DFT results

Q: What does r2SCAN give for an Ag atom occupying a Ta lattice site in TaN [P$\bar{6}$2m, hexagonal] (the lowest of the inequivalent sites)?
A: The partial charge on silver from Bader analysis is 0.26 e, the local magnetic moment on Ag is 0 μB, the defect relaxation volume is 2.0 Å^3 and the shortest silver-nitrogen distance is 2.19 Å.

Q: What does r2SCAN give for Ag interstitial in a-SiOCN with 11% H (charge +1, mean over cells) (remark: the glass is a bond-switching model)?
A: The q$_{Bader}$(Ag) at the migration saddle is 0.70 e, the total magnetization at the diffusion saddle point is 0.0 μB, the minimum Ag–neighbour separation at the saddle point of the migration path is 2.31 Å and the strain energy of the glass at the transition state of migration is 0.49 eV.

Q: What does r2SCAN give for interstitial Ag in amorphous In$_2$O$_3$ (charge +1, mean over cells) (remark: a learned potential made the glass)?
A: The Bader charge of Ag in the initial-state minimum before the hop is 0.56 e, the total magnetic moment in the initial state of migration is 0.0 μB, the first-neighbor distance of Ag at the starting point of the migration path is 2.24 Å and the E$_{strain}$ of the glass (initial state of migration) is 0.76 eV.

Task: estimate the r2SCAN result for Ag diffusing interstitially in IrO$_2$ [P4$_2$/mnm, tetragonal] (remark: a structure wasn't relaxed in its final electronic state).
Answer: Bader charge on Ag at the saddle point 0.72 e, local magnetic moment on Ag in the transition state 0 μB, saddle-point relaxation volume 12.8 Å^3, nearest silver-oxygen distance at the transition state 2.09 Å and nearest silver-iridium distance at the transition state 2.45 Å

Q: What does r2SCAN give for Ag migration by the vacancy mechanism in Ni2Al3 [P-3m1] (on Al's site, paired with a vacancy of Al)?
A: The Bader charge on Ag at the saddle point is -0.67 e, the local magnetic moment on Ag in the transition state is 0 μB, the saddle-point relaxation volume is 1.5 Å^3, the nearest silver-nickel distance at the transition state is 2.53 Å and the nearest silver-aluminum distance at the transition state is 2.67 Å.

Q: What does r2SCAN give for vacancy-mediated Ag diffusion in NbN [P$\bar{6}$m2, hexagonal] (on N's site, paired with a vacancy of N)?
A: The Bader charge on Ag at the saddle point is -0.60 e, the local magnetic moment on Ag in the transition state is 0 μB, the saddle-point relaxation volume is 18.2 Å^3, the nearest silver-nitrogen distance at the transition state is 2.15 Å and the nearest silver-niobium distance at the transition state is 2.38 Å.

Task: estimate the r2SCAN result for Ag diffusing interstitially in V$_2$N [P$\bar{3}$1m, trigonal].
Answer: Bader charge of Ag in the lowest-energy configuration -1.10 e, Ag magnetic moment in the lowest-energy configuration 0 μB, ground-state relaxation volume 21.3 Å^3 and d$_{min}$(Ag-V) in the lowest-energy configuration 2.30 Å

Q: What does r2SCAN give for interstitial Ag in amorphous AlN (charge +1, mean over cells) (remark: a learned potential made the glass)?
A: The Bader charge of Ag in the initial-state minimum before the hop is 0.30 e, the total magnetic moment in the initial state of migration is 0.0 μB, the first-neighbor distance of Ag at the starting point of the migration path is 2.22 Å and the E$_{strain}$ of the glass (initial state of migration) is 0.63 eV.